LaFeCoSi₂ [I-4m2] by r2SCAN => number of 3d electrons per cobalt atom in filled states 7.9, band center ε_3d − EF of occupied Co states -2.12 eV, number of 3p electrons per silicon atom in filled states 3.0, band center ε_3p − EF of occupied Si states -3.19 eV
NpAu₂Si₂ [I4/mmm] by r2SCAN => number of 3p electrons per silicon atom in filled states 3.0, band center ε_3p − EF of occupied Si states -4.12 eV
Y₄Rh₉Ge₅ [R-3m] by r2SCAN => number of 4d electrons per yttrium atom in filled states 1.9, band center ε_4d − EF of occupied Y states -2.60 eV, number of 4d electrons per rhodium atom in filled states 8.4, band center ε_4d − EF of occupied Rh states -2.79 eV, number of 4s electrons per germanium atom in filled states 1.3, band center ε_4s − EF of occupied Ge states -9.71 eV
NiMn₄O₈ [C2/m] by r2SCAN+U => number of 3d electrons per nickel atom in filled states 8.2, occupied Ni 3d band center relative to the valence band maximum -3.00 eV, number of 3d electrons per manganese atom in filled states 4.8, occupied Mn 3d band center relative to the valence band maximum -4.16 eV, number of 2p electrons per oxygen atom in filled states 5.0, occupied O 2p band center relative to the valence band maximum -3.66 eV
ScCuGe [Pnma] by r2SCAN => number of 3d electrons per scandium atom in filled states 1.9, band center ε_3d − EF of occupied Sc states -2.24 eV, number of 3d electrons per copper atom in filled states 9.7, band center ε_3d − EF of occupied Cu states -3.60 eV, number of 4s electrons per germanium atom in filled states 1.4, band center ε_4s − EF of occupied Ge states -9.21 eV
Nb₂AuIn [I4/mmm] by r2SCAN => number of 4d electrons per niobium atom in filled states 4.3, band center ε_4d − EF of occupied Nb states -1.81 eV, number of 5d electrons per gold atom in filled states 9.5, band center ε_5d − EF of occupied Au states -5.14 eV, number of 5s electrons per indium atom in filled states 1.1, band center ε_5s − EF of occupied In states -6.42 eV
Cs2PbGeCl6 [Fm-3m] by r2SCAN+rVV10 => number of 5p electrons per cesium atom in filled states 6.0, occupied Cs 5p band center relative to the valence band maximum -8.61 eV, number of 6s electrons per lead atom in filled states 1.9, occupied Pb 6s band center relative to the valence band maximum -7.56 eV, number of 6p electrons per lead atom in filled states 1.4, number of 4s electrons per germanium atom in filled states 1.9
Cu2IBr [I-42d] by r2SCAN+rVV10 => number of 3d electrons per copper atom in filled states 9.9, occupied Cu 3d band center relative to the valence band maximum -1.61 eV, number of 5p electrons per iodine atom in filled states 5.4, occupied I 5p band center relative to the valence band maximum -4.11 eV, number of 4p electrons per bromine atom in filled states 5.5, occupied Br 4p band center relative to the valence band maximum -4.92 eV
Sc₂MgRh₅Si₂ [P4/mbm] by r2SCAN => number of 3d electrons per scandium atom in filled states 1.7, band center ε_3d − EF of occupied Sc states -2.62 eV, number of 4d electrons per rhodium atom in filled states 8.5, band center ε_4d − EF of occupied Rh states -3.00 eV, number of 3p electrons per silicon atom in filled states 2.8, band center ε_3p − EF of occupied Si states -4.67 eV
YAu₂Zn₄ [P4₂/mnm] by r2SCAN => number of 4d electrons per yttrium atom in filled states 2.4, band center ε_4d − EF of occupied Y states -2.74 eV, number of 5d electrons per gold atom in filled states 9.7, band center ε_5d − EF of occupied Au states -5.42 eV, number of 3d electrons per zinc atom in filled states 10, band center ε_3d − EF of occupied Zn states -7.75 eV
Ti₇Rh₄Ir₂B₈ [Pm] by r2SCAN => number of 3d electrons per titanium atom in filled states 2.8, band center ε_3d − EF of occupied Ti states -2.85 eV, number of 4d electrons per rhodium atom in filled states 8.2, band center ε_4d − EF of occupied Rh states -3.67 eV, number of 5d electrons per iridium atom in filled states 7.8, band center ε_5d − EF of occupied Ir states -4.03 eV
CsRbTl2Br8 [I-4] by r2SCAN+rVV10 => number of 5p electrons per cesium atom in filled states 6.0, occupied Cs 5p band center relative to the valence band maximum -6.20 eV, number of 4p electrons per rubidium atom in filled states 6.0, occupied Rb 4p band center relative to the valence band maximum -8.94 eV, number of 6s electrons per thallium atom in filled states 1.1, occupied Tl 6s band center relative to the valence band maximum -5.59 eV
NaCuPuTeSe₂ [P2₁/m] by r2SCAN+rVV10 => number of 3d electrons per copper atom in filled states 9.7, band center ε_3d − EF of occupied Cu states -2.37 eV, number of 6d electrons per plutonium atom in filled states 2.4, number of 5f electrons per plutonium atom in filled states 5.2, band center ε_5f − EF of occupied Pu states -1.39 eV, number of 5s electrons per tellurium atom in filled states 1.8
GeN₂I₂ [C2/m] by r2SCAN+rVV10 => number of 5p electrons per iodine atom in filled states 5.1, occupied I 5p band center relative to the valence band maximum -1.97 eV
BaLuCuSe3 [Cmcm] by r2SCAN+rVV10 => number of 5p electrons per barium atom in filled states 6.0, occupied Ba 5p band center relative to the valence band maximum -13.17 eV, number of 5d electrons per lutetium atom in filled states 2.0, number of 4f electrons per lutetium atom in filled states 14, occupied Lu 4f band center relative to the valence band maximum -4.92 eV, number of 3d electrons per copper atom in filled states 9.8
MnNpO₄ [Cmmm] by r2SCAN+U => number of 3d electrons per manganese atom in filled states 5.0, band center ε_3d − EF of occupied Mn states -3.55 eV, number of 6d electrons per neptunium atom in filled states 1.6, band center ε_6d − EF of occupied Np states -4.71 eV, number of 5f electrons per neptunium atom in filled states 3.6, band center ε_5f − EF of occupied Np states -2.33 eV
TiMnIrZn [F-43m] by r2SCAN => number of 3d electrons per titanium atom in filled states 3.1, band center ε_3d − EF of occupied Ti states -2.53 eV, number of 3d electrons per manganese atom in filled states 5.6, band center ε_3d − EF of occupied Mn states -3.57 eV, number of 5d electrons per iridium atom in filled states 8.2, band center ε_5d − EF of occupied Ir states -3.37 eV
BaPdBi₂ [Cmcm] by r2SCAN+rVV10 => number of 5p electrons per barium atom in filled states 6.0, band center ε_5p − EF of occupied Ba states -14.08 eV, number of 4d electrons per palladium atom in filled states 9.4, band center ε_4d − EF of occupied Pd states -3.18 eV, number of 6s electrons per bismuth atom in filled states 1.8, band center ε_6s − EF of occupied Bi states -11.09 eV
HfPdZn [P-62m] by r2SCAN => number of 5d electrons per hafnium atom in filled states 3.2, band center ε_5d − EF of occupied Hf states -2.47 eV, number of 4d electrons per palladium atom in filled states 9.2, band center ε_4d − EF of occupied Pd states -4.01 eV, number of 3d electrons per zinc atom in filled states 9.9, band center ε_3d − EF of occupied Zn states -7.33 eV
BaLa₄Mn₅O₁₅ [C2/m] by r2SCAN+U => number of 3d electrons per manganese atom in filled states 4.9, band center ε_3d − EF of occupied Mn states -4.61 eV, number of 2p electrons per oxygen atom in filled states 5.0, band center ε_2p − EF of occupied O states -4.17 eV
V₂SnC [R-3m] by r2SCAN => number of 2p electrons per carbon atom in filled states 3.4, band center ε_2p − EF of occupied C states -4.41 eV
TlIn₂F₄ [P1] by r2SCAN => number of 6s electrons per thallium atom in filled states 1.8, occupied Tl 6s band center relative to the valence band maximum -4.23 eV, number of 6p electrons per thallium atom in filled states 0.6, occupied Tl 6p band center relative to the valence band maximum -4.09 eV, number of 5s electrons per indium atom in filled states 1.1, occupied In 5s band center relative to the valence band maximum -3.11 eV
Rb₂LuSi₄O₁₀F [P2₁/m] by r2SCAN => number of 4p electrons per rubidium atom in filled states 6.0, occupied Rb 4p band center relative to the valence band maximum -8.32 eV, number of 5d electrons per lutetium atom in filled states 1.1, occupied Lu 5d band center relative to the valence band maximum -2.72 eV, number of 4f electrons per lutetium atom in filled states 14, occupied Lu 4f band center relative to the valence band maximum -0.86 eV
Mn₄FeCo₁₀Si₅ [R-3m] by r2SCAN => number of 3d electrons per manganese atom in filled states 5.8, band center ε_3d − EF of occupied Mn states -2.55 eV, number of 3d electrons per iron atom in filled states 6.6, band center ε_3d − EF of occupied Fe states -3.64 eV, number of 3d electrons per cobalt atom in filled states 8.0, band center ε_3d − EF of occupied Co states -2.33 eV